- gas-phase reaction Zr(N(CH3)2)4 + Si(NH2)4 → Zr(N(CH3)2)3(NH2) + Si(NH2)3(N(CH3)2), second reactant: a molecular model of an amino group; surface modeled: silicon nitride: ωB97X-D3(BJ) length of the newly formed Zr–N bond in the first product 2.08 Å, Mayer bond order (MBO) of the newly formed Zr–N bond in the first product 0.98, Hirshfeld atomic charge of zirconium in product 1 0.68 e, new Si–N bond length in the second product 1.72 Å, BO_Mayer(Si–N) of the new bond in product 2 1.11, Hirshfeld (stockholder) charge on the second product's Si atom 0.47 e